Simulation summary

scalar-relativistic r2SCAN run on pair of neutral Al and K atoms in vacuum, spin treatment: unrestricted, state: lowest found (remark: spin-contaminated, so the true ground state's may differ) finished: net number of unpaired spins at a separation of 0.5 Å = 0.00, net number of unpaired spins at a separation of 0.6 Å = 0.00, net number of unpaired spins at a separation of 0.7 Å = 0.00, net number of unpaired spins at a separation of 0.8 Å = 0.00
HSE06 ΔSCF on r2SCAN geometries run on cubic diindium trioxide, Li atom occupying an In lattice site (Li_{In}), charge 0, on the In site with 6 O at 2.13 to 2.23 Å, atom: In with 5 O at 2.09 to 2.21 Å, 3.4 Å from the defect (remark: such values missed their lab check, which had only other elements) finished: In 3d BE shift referenced to the same crystallographic site in the pristine host = 0.16 eV, In 3d core-level binding energy shift relative to the average over In sites in the perfect crystal = 0.17 eV
PBEsol on rescaled r2SCAN geometries run on titanium monosilicide (space group Pnma), isolated [010] nanowire with a diameter of 0.85 nm, made, longitudinal transport at 300 K, one 14-atom Ti7Si7 unit per period (remark: not checked against measurements) finished: ballistic conductance = 3.28 G₀, ballistic conductance per unit cross-sectional area = 0.452 ×10¹⁵ S/m², ratio of ballistic conductance per cross-sectional area to that of the bulk = 1.72, (σ/τ)/(σ/τ)_bulk at equal constant τ = 0.994, majority-spin fraction of the ballistic conductance = 59 %
r2SCAN+rVV10 run on fluorinated monoclinic ZrO2(-111), with 18.0 F per nm², top Zr atom (originally bonded to already come out onto the surface, 6.4 Å from its site, and has 6 F) carrying 1 Me2amd (the surface has 1 F fewer; Me2amd = N,N'-dimethylacetamidinate), in a rebuilt form of the surface, 1.33 nm² cell (remark: includes a rearrangement of the surface; the surface has many rebuilt forms, and lower ones may exist; the surface is metastable, as it has a lower form) finished: QTAIM charge of the Zr atom = 2.71 e, Σq_Bader over the ligands = -0.40 e, Δz(Zr), outward positive = -0.45 Å, length of the shortest bond between Zr and a surface atom = 2.13 Å, number of bonds still linking the Zr atom to the surface = 3
optB88-vdW//r2SCAN+rVV10 run on Si0.5Ge0.5(100), with OH on each dimer's Si and H on its Ge, on alternate sides of the row, reaction OH* + aniline → NHPh* + H2O, simulation cell cross-section 1.22 nm² (remark: not checked against measurements; one random arrangement of the alloy) finished: energy change of reaction from isolated reactants to adsorbed products = -0.59 eV, reaction energy between isolated reactants and isolated products = 0.07 eV, desorption energy E_des of the gas-phase product = 0.66 eV
ωB97M-V//r2SCAN+rVV10 run on ZrO2(-111) (monoclinic, fluorinated surface, 18.0 F/nm²), etch step *ZrF5 + *O + HF(g) + H2O(g) → *ZrF5-F + *O-H + H2O(g) (HF splitting its H-F bond over ZrF5 and O, with H2O as the proton's relay), 1.33 nm^2 surface supercell (remark: not checked against measurements; other bonds change too; the product is barely a minimum; the product isn't quite the equation's; the surface is metastable, as it has a lower form) finished: ΔE from separated reactants to adsorbed products, prior to desorption = -0.82 eV, desorption energy of the product molecule = 0.89 eV
LDA on r2SCAN+rVV10 geometries run on a shorted capacitor of polar (Pca21) ZrO2 (001) between Co-ended CoSi2(001) electrodes, 8 cation planes thick, fluorite-type CoSi2 strained to fit the film, abrupt single-domain model, polarization counted from cubic fluorite (remark: not checked against measurements) finished: E_z in the film (+z along the out-of-plane polarization) = 5.7 MV/cm
r2SCAN run on Cl_Ni substitutional defect at the Σ11 (113) symmetric [1-10]-tilt grain boundary in fluorite NiSi2, A = 0.72 nm² per solute (remark: not checked against measurements) finished: Rice-Wang change in work of separation per solute atom, solute left in its as-cleaved position (negative if embrittling) = -3.23 eV, ΔW_sep (solute at its as-cleaved surface site) = -0.72 J/m², surface segregation energy from a substitutional site in bulk NiSi2, solute left at its as-cleaved site (negative if bound) = -5.84 eV
r2SCAN+rVV10 run on t-HfO2 (112) slab in vacuum (P42/nmc, 8 cation layers), hkl in the 3.6 × 3.6 × 5.2 Å cell setting, 1 HF/36 Å² adsorbed on each face (remark: not checked against measurements; it may have no barrier to the lower form; only metastable) finished: surface energy per unit area (mean of both faces, relative to the crystal and free HF at 0 K) = 0.69 J/m², ΔE vs. bulk m-phase (P21/c) and free HF at 0 K = 324.6 meV per cation, average adsorption energy E_ads per HF molecule, referenced to the clean slab (negative if favourable) = -3.163 eV, energy relative to the most stable structure found for this film = 48 meV per cation
LAK on r2SCAN geometries run on amorphous indium gallium zinc oxide with an atomic ratio of In:Ga:Zn = 5:1:3, O atom (bonded to 1 In, 1 Ga and 2 Zn; to 1 Ga and 2 Zn without the defect; 2.37 Å from the defect) at an O vacancy holding two H (charge 0; as two H on metals; the missing O was bonded to 3 In and 1 Ga; nearest metals Ga at 1.9 Å, In at 2.3 Å, In at 2.3 Å, In at 2.4 Å and In at 3.5 Å) (remark: such values missed their lab check; a learned potential made the glass) finished: ¹⁷O quadrupole coupling constant (C_Q) = -2.92 MHz
rev-vdW-DF2 run on Ru(acac)2 adsorbed on Ru(0001), acac: acetylacetonate finished: shortest bond between an Ru atom of the adsorbate and an Ru atom of the surface = 2.51 Å, nearest surface Ru distance from adsorbate C = 2.19 Å, nearest surface Ru distance from adsorbate O = 2.07 Å, maximum C-C bond length within the adsorbate = 1.52 Å, longest Ru-O bond length in the adsorbate = 2.08 Å, longest C-O bond length in the adsorbate = 1.43 Å
optB88-vdW//rev-vdW-DF2 run on reaction Ti(NH3)(Cp)* → Ti(NH2)(Cp)* + H* on N/Ti-terminated TiN(100) (remark: this method puts whole depositions too far uphill) finished: ΔE of reaction with adsorbates at infinite separation = -0.83 eV
ωB97X-D3(BJ) run on gaseous Ge(OMe)3, name: trimethoxogermanium finished: zero point energy (ZPE) = 3.432 eV
HSE06 run on C vacancy near the interface of SiO2 on 4H-SiC(11-20), in 4H-SiC, 5.3 Å from interface 2, site coordinated by 4 Si (remark: one site in one model) finished: net magnetic moment (spin only) in charge state +1 = 1 μB, shortest Si-Si distance across the vacancy in charge state +1 = 3.01 Å, peak single-atom spin from Hirshfeld population analysis, on Si, in the +1 charge state = 0.15 μB
LDA run on Sr2TiO4 member of the Ruddlesden-Popper homologous series, monodomain epitaxial (001) film, misfit strain +2%, I4/mmm symmetry, a ≤ b in the ideal RP setting, at 0 K and constant strain (remark: the same calculation in r2SCAN+rVV10 missed its lab check; functionals disagree on whether it's polar) finished: ΔD/(ε_0 ΔE) normal to the film between E = ±1 MV/cm = 16.8, induced out-of-plane polarisation at a field of 1 MV/cm = 1.40 μC cm⁻², energy-storage density W at 1 MV/cm normal to the film = 0.70 J/cm³
rev-vdW-DF2 run on the reaction SiBr2Cl* → SiBr2* + Cl* on Si/Ti-terminated C54-TiSi2(131) (axes a < b < c) (remark: a reactant or product has no intact minimum; further bonds break past the saddle) finished: Cl-Si bond length in the transition state (breaking bond) = 3.52 Å, TS imaginary mode frequency with a frozen slab (absolute value) = 35 cm^-1, net QTAIM charge on the adsorbate in the transition state = -1.01 e, ZPE(TS) − ZPE(reactant state) = -0.01 eV
rev-vdW-DF2 run on cyclic adsorbate cyclo[CCCH(O)CHCH] on a Mo(321) slab (remark: this method missed its lab check) finished: formation energy (gas-phase references: H2O, CH4, H2) = 3.73 eV
r2SCAN-D4//ωB97X-D3(BJ) run on the gas-phase dissociative electron attachment e⁻ + RhCp(CO)(NCMe) → Rh(CO)(NCMe) + Cp⁻, NCMe: acetonitrile (remark: not checked against measurements) finished: thermochemical threshold E_th(0 K) = 1.39 eV
harmonic transition-state theory on RPBE//rev-vdW-DF2 run on decomposition of adsorbed Si(CH3)3(OC(CH3)(CHC(CH3)(O))) to adsorbed acetylacetonate and adsorbed Si(CH3)3 on Ir(111), acac: acetylacetonate (remark: the reactant is unbound in this method, so this means little) finished: log10(k_f/s⁻¹) at 200 °C = -1.8, log10(k_f/s⁻¹) at 300 °C = 0.8, log10(k_f/s⁻¹) at 400 °C = 2.6
HSE06 on r2SCAN geometries run on amorphous In-Ga-Zn oxide (In:Ga:Zn = 1:1:4), O atom (neighbours Zn at 1.89 Å (which has 3 O), Zn at 2.05 Å (5 O), Zn at 2.06 Å (4 O), Zn at 2.15 Å (4 O); 2.86 Å from the defect) at an O vacancy (charge 0; the missing O was bonded to 4 Zn; nearest metals Zn at 1.7 Å, Zn at 1.8 Å, Zn at 2.0 Å, Zn at 2.1 Å and Zn at 2.8 Å) (remark: such values missed their lab check; a learned potential made the glass) finished: ¹⁷O quadrupole coupling constant (C_Q) = -3.31 MHz, electric-field-gradient (EFG) asymmetry η = 0.85
r2SCAN + T-matrix and Boltzmann transport run on IGZO (space group R3m), vacancy on the O sublattice, ordered model, O site with 1 Ga and 3 Zn neighbors, q = +2, defect density 1e20 cm⁻³, without phonon-carrier scattering (remark: this method missed its lab check on dopants that give free carriers; the defect's scattering is probably a little low; the real, disordered material conducts heat much less well; a lower structure may have been missed; this charge state may not be the stable one) finished: average rate of phonon scattering by defects at 0.5 THz = 0.071 ns⁻¹, average rate of phonon scattering by defects at 1 THz = 1.1 ns⁻¹, average rate of phonon scattering by defects at 1.5 THz = 6.0 ns⁻¹, average rate of phonon scattering by defects at 2 THz = 42 ns⁻¹, average rate of phonon scattering by defects at 3 THz = 97 ns⁻¹, average rate of phonon scattering by defects at 4 THz = 69 ns⁻¹
PBE0-D3(BJ)//ωB97X-D3(BJ) run on electron-impact ion-pair formation from gas-phase GeCl3(NC4H8) giving GeCl2(NC4H8)⁺ and Cl⁻, ligand: pyrrolidino (remark: not checked against measurements) finished: thermochemical threshold E_th(0 K) = 7.43 eV
r2SCAN run on thin melt-quenched TaN film on fcc Al(111), film areal density 43×10¹⁴ cm⁻², averaged over 2 structural models, A = 111 Å² (remark: a learned potential made the layer) finished: d_Al-N (mean, added atom–substrate bonds) = 1.93 Å, d_Al-Ta (mean, added atom–substrate bonds) = 2.92 Å
LAK on r2SCAN geometries run on Mg-doped GaN (P63mc, 1.39% of Ga sites substituted, 6.1×10²⁰ cm⁻³), neutral dopants arranged periodically, fixed undoped r2SCAN cell, without spin-orbit interaction (remark: the same calculation in HSE06 missed its lab check) finished: calculated bandgap shift of the undoped host with the same number of holes and a uniform compensating background = 0.014 eV, absorption-edge upshift ΔE (undoped host + jellium, same hole concentration p) = 0.184 eV, optical effective mass for the same hole doping modelled by a uniform neutralising background instead of dopants = 1.49 m0, unscreened plasmon energy of the undoped host at matched hole density in a homogeneous neutralizing background = 0.750 eV
PBE0-D3(BJ) run on gas-phase reaction SiMe3(NHMe) → SiHMe3 + HN=CH2 (remark: not checked against measurements) finished: ΔH‡ (298 K), one step = 328.0 kJ/mol, molar entropy of activation for one step at 298 K and 1 bar = -23 J/(mol K)
transition-state theory on ωB97M-V//r2SCAN+rVV10 run on amorphous Si3N4 with 4.3 NH2 and 4.3 NH per nm², carrying the product of Mo(cht)(CO)3 → Mo(cht)(CO)2* + CO, reaction Mo(cht)(CO)2* + H2 → Mo(cht)(CO)2(H2) (which leaves the surface), 1.16 nm² cell, gas at 10 Pa (remark: not checked against measurements; its edge-sharing tetrahedra may be unusually reactive; one patch of a glass that a learned potential made; the slab has a lower form) finished: Arrhenius activation energy for product desorption into the gas phase at 250 °C = 0.57 eV, decadic logarithm of the rate constant for release of the gaseous product from the surface in s⁻¹ at 250 °C = 12.0
DD-PBE0 run on interstitial H in amorphous In-Ga-Zn-O with an In:Ga:Zn atomic ratio of 1:1:2 (remark: a learned potential made the glass; not checked against measurements) finished: σ over sites of the lowest single-hop barrier, proton hopping to another O, charge +1 = 0.24 eV
B3LYP-D4/C-PCM run on TS2 (Al(OH)2(H2O)-OAl(OH)2(H2O) + HCl, Al–O cleavage, Al2O3 cluster model, aq.), 3 further explicit waters, etchant at 1 mol/L, its parts already together, a path on which the metal first binds the new group; at this point: Al-O breaks finished: Al–O(leaving group) distance = 2.819 Å, abs(ν_imag) = 84 cm^-1
r2SCAN run on wurtzite GaN (space group P63mc), As migration by the interstitial mechanism, path: the lowest for long-range travel within one plane, charge +3 (remark: a rival form or path lies close; not checked against measurements) finished: migration barrier at a hydrostatic volumetric strain of -1.5% = 0.990 eV, migration barrier at a hydrostatic volumetric strain of +1.5% = 0.972 eV, diffusion barrier at +2% equibiaxial strain in the (001) plane = 0.603 eV, migration energy at -1% strain under uniaxial stress along [100], most favorable orientation = 1.021 eV, migration energy at +1% strain under uniaxial stress along [100], most favorable orientation = 0.882 eV
HSE06 on r2SCAN+rVV10 geometries run on cubic zinc-blende Al0.83Sc0.17N with 33.3% of the cations substituted by Ga, zero pressure, one Al24Ga16Sc8N48 SQS (remark: not checked against measurements) finished: ΔE vs. wurtzite (B4) = 61.9 meV per formula unit
r2SCAN run on Cl substituting for Co at the coincidence interface of Si-terminated CoSi2(111) with Ti(0001), one solute atom per 0.86 nm², matched at 7:12 surface cells, rotated by 10.9°, Ti strained by -2.2% and -2.2% (remark: not checked against measurements; an idealized interface, with no sites tried inside the Ti; the partner has distorted; the fracture surfaces are metastable; a lower, rearranged form isn't counted; the host has moments that may be an artifact; the interface was relaxed in a higher electronic state; the conductor would break within itself first) finished: ΔE_FS of a substitutional solute, bulk CoSi2 site to CoSi2 fracture surface (negative if bound) = -4.04 eV
optB88-vdW//rev-vdW-DF2 run on conversion of H2* + F* to HF* + H* over PtSi(011) with Si termination (b the shortest axis, c the longest) (remark: not checked against measurements) finished: ΔE of reaction with adsorbates at infinite separation = 1.04 eV